crystal & symmetry & case & method & largest long-lived d-shell local moment in the paramagnetic state [μB] & largest instantaneous d-shell magnetic moment [μB] \\
\hline
geikielite (MgTiO3) & R-3 & Mn substituting for Ti, 1 in 14 & PBEsol+DMFT & 2.965 & 3.166 \\